alpha-Cu3V2O8 (P-1), Cr substituting for Cu (4-fold site), 1 in 6 by HISS -> calculated E_gap (HOMO-LUMO) 3.115 eV, total spin moment ms of the cell 9 μB, largest atomic spin magnetic moment 3.271 μB
La3Cu (Imm2), (100) surface plane, 5.4 Å thick film by r²SCAN (remark: doubtful) -> DOS near EF (about ±0.2 eV) 1.462 states/eV per atom
Co4PdSe8 (I-4m2), neutral vacant Co site (VCo), supercell of 26 atoms by r²SCAN -> DOS near EF (about ±0.4 eV) 0.521 states/eV per atom
RbNaTeBr6 (P312) by PET-OMat-S (machine-learned potential) -> volume 41.3 Å^3/atom